First-principles data

- simple cubic polonium, (310) slab: r2SCAN+rVV10 work function 4.49 eV
- Yb2MgSi2 (P4/mbm), (310) surface: r2SCAN+rVV10 work function 3.72 eV
- SrNi2B2 (I4/mmm, no. 139), (103) slab, no spin: r2SCAN work function 3.46 eV
- NiPt2B2 (R-3m, no. 166), (10-17) slab, no spin: PBE work function 4.83 eV
- SrPd5 (P6/mmm), (30-31) surface: r2SCAN work function 4.05 eV
- Ba5Si3 (I4/mcm, no. 140), (001) slab: PBE work function 2.94 eV
- BaNi2Ge2 (I4/mmm), (001) surface, no spin: r2SCAN work function 1.30 eV
- B2 PdBe, (211) slab: PBE work function 4.61 eV
- PtGa4 (P4/mmm), (001) surface: r2SCAN work function 4.06 eV
- Ca2RhSi3 (P6/mmm), (10-11) surface: r2SCAN work function 3.06 eV
- Ni2CuSb (Fm-3m), (110) surface, no spin: r2SCAN work function 4.66 eV
- LuNiSi3 (Cmmm, no. 65), (100) slab, no spin: r2SCAN work function 4.44 eV
- CrB-type VB (Cmcm), (010) surface: r2SCAN work function 3.81 eV
- AcInSi (Imma, no. 74), (001) slab: r2SCAN work function 4.38 eV
- Y2BiO2 (I4/mmm), (103) surface: r2SCAN+rVV10 work function 3.64 eV
- dihafnium selenide (Hf2Se) (P63/mmc, no. 194), (0001) slab: r2SCAN+rVV10 work function 4.97 eV
- L12 Pt3Ga, (111) slab: r2SCAN work function 5.06 eV
- CeNi2Si2 (I4/mmm), (112) surface: r2SCAN work function 4.00 eV
- NiBi3 (Pnma), (101) surface, no spin: r2SCAN+rVV10 work function 3.81 eV
- BaAl2Sn2 (I4/mmm, no. 139), (103) slab: r2SCAN work function 3.80 eV
- NiAs-type nickel polonide, (11-20) slab, no spin: r2SCAN+rVV10 work function 4.34 eV
- tetragonal dimolybdenum nitride, (101) slab: r2SCAN+rVV10 work function 3.96 eV [lab value: Mo2N (phase not stated): work function = 5.33 eV]
- SrNiSn3 (I4mm, no. 107), (100) slab, no spin: PBE work function 3.75 eV
- RuIr (Pmma, no. 51), (100) slab: r2SCAN work function 5.36 eV
- Os (P63/mmc), (0001) surface: r2SCAN work function 5.34 eV [lab value: work function = 5.6 eV (single crystal, (0001) face, clean surface, photoemission)]
- ZrGa2 (I41/amd), (112) surface: r2SCAN work function 4.12 eV
- CaBe2Ge2-type LaPt2Ge2, (112) slab: r2SCAN work function 3.91 eV
- LaRh2Ge2 (I4/mmm, no. 139), (001) slab, another cut: r2SCAN work function 2.11 eV
- PrPt2H2 (P6/mmm, no. 191), (10-11) slab: r2SCAN work function 3.90 eV
- YRhSb (Pnma, no. 62), (101) slab: r2SCAN work function 3.26 eV
- BaCuP (P63/mmc, no. 194), (10-12) slab: PBE work function 2.71 eV
- AcPdP (P-6m2, no. 187), (0001) slab: r2SCAN work function 2.33 eV